First-principles data

Calculations on LaZrBiO6 [P312] with DD-RSH-CAM yield a calculated bandgap of 4.61 eV.
With GGA-PBEsol, we obtain for Mo3Rh2Pt [P4/mmm] (on the lattice of V3Rh2Pt) (remark: doubtful) an ω_p ∥ c of 5.072 eV.
Calculations on InGaAsSb [P4mm] (+0.75% biaxial strain in the (001) plane) with DFT-LDA yield a mean density of states in a window of roughly ±0.2 eV centred on E_F of 0.376 states/eV per atom, a mean magnitude of the group velocity on the Fermi surface of 7.960 10⁵ m/s, an E_strained − E_unstrained of 0.819 meV atom⁻¹ and an average in-plane normal stress (+ tensile, − compressive) of 0.748 GPa.
Calculations on Al3Sc2Au2Zn [P-4m2] with SevenNet-l3i5 (machine-learned potential) yield a formation enthalpy of -0.55 eV/atom.
With RPA@r2SCAN, we obtain for Na2TiF6 [P-31m] a formation enthalpy of -3.32 eV/atom.
With PET-MAD-S 1.6 (machine-learned potential), we obtain for Ru3Al5 [P2/m] (remark: without LO-TO splitting) a top zone-centre optical mode of 399 cm-1.
Calculations on Ba2SrPbPt2O6 [Cm] with r2SCAN meta-GGA yield an average nearest-neighbor distance around Sr (CN = 7) of 2.627 Å and an average nearest-neighbor distance around Pb (CN = 7) of 2.664 Å.
Calculations on MgLaAg2 [Fm-3m] with LAK yield a mean density of states in a window of roughly ±0.2 eV centred on E_F of 1.007 states/eV per atom and a mean magnitude of the group velocity on the Fermi surface of 3.841 10⁵ m/s.